* LiIr(SO₄)₂ (C2/m): r2SCAN formation energy from the elements -1.38 eV per atom
* BeHF (Aem2): r2SCAN+rVV10 formation energy from the elements -1.76 eV per atom
* Mn₄FeIr (Cmmm): r2SCAN formation energy from the elements -0.19 eV per atom
* TiMnSb₂ (P-3m1): r2SCAN formation energy from the elements -0.41 eV per atom